When a vacant hafnium site in monoclinic hafnium oxide (space group P2_1/c) (total magnetization (μB): 1 for q = -3, 0 for q = -4) is calculated with HISS (remark: one charge is never the lowest (negative U); such barriers missed their lab check, and real ones can be far lower), the classical e⁻ capture barrier (CCD curve crossing, q_initial = -3) is 0.81 eV and the non-radiative electron-capture barrier by Marcus theory, starting from charge state -3 is 0.86 eV.